Calculated properties

LDA gives an indium-for-tin substitution in Hg3 S4 Sn1 (I-42m) (substituted fraction x = 1/4) a substitutional energy of -0.72 eV.